Simulation summary

[r2SCAN] Y4PdC2 (space group Cmcm): DOS(EF) = 0.64 per eV per atom
[r2SCAN] Mg₈RuAu₂ (space group Immm): DOS(EF) = 0.34 per eV per atom
[r2SCAN] Hf4N3S (space group P63/mmc): DOS(EF) = 0.35 per eV per atom
[r2SCAN] Ti₂CrB₂ (space group P4/mbm): DOS(EF) = 0.41 per eV per atom